Simulation summary

Compound & Case & Functional & Remark & Differential adsorption reaction energy per molecule, 2 → 2.7 molecules/nm² (negative = exothermic) [eV] \\
\hline
bare W(110) & inhibitor layer of (diethylamino)trimethylsilane (bound by SiMe3(NEt2) → SiC7H18N* + ½ H2), 1.48 nm² cell & optB88-vdW//r²SCAN+rVV10 & r2SCAN+rVV10 missed its lab check on layers' densities and losses; its electronic state is in doubt & 0.06 \\